formula	system	method	remark	result
charge-compensated Gd-doped tetragonal ZrO$_{2}$ (P42/nmc) with Gd on 12.5% of cation sites and vacancies on 3.12% of O sites	ε$_{xx}$ = ε$_{yy}$ = -2% referred to the polar phase's (111) plane, this phase's own lowest-energy orientation, one SQS realization, Zr$_{28}$Gd$_{4}$O$_{62}$	r²SCAN+rVV10	this method missed its lab check	energy relative to the antipolar Pbca film -49.9 meV per formula unit
adsorbate-free Au(111) surface	ordered monolayer of the sulfonic acid C18H38O3S (R-SO3H → RSO3* + ½ H2, R = octadecyl), Γ = 3.92 molecules nm⁻², 2/cell	optB88-vdW on rev-vdW-DF2 geometries	not checked against measurements; without the herringbone reconstruction	reaction energy per molecule relative to the uncoated surface and gas-phase molecules (negative = favorable) -2.23 eV